Calculated properties

Calculations on RhCl(CO)2 adsorbed on Al/Rh-terminated RhAl(110) precovered with 11.9 H per nm² (1.01 nm² cell) with rev-vdW-DF2 yield a shortest Rh-Al distance (adsorbate Rh, surface Al) of 2.49 Å, a nearest-neighbor distance from adsorbate Rh to surface Rh of 2.81 Å, a shortest C-Rh distance (adsorbate C, surface Rh) of 2.02 Å, a shortest Cl-Al distance (adsorbate Cl, surface Al) of 2.34 Å, a longest intra-adsorbate Rh-C bond length of 2.01 Å and a longest intra-adsorbate C-O bond length of 1.19 Å.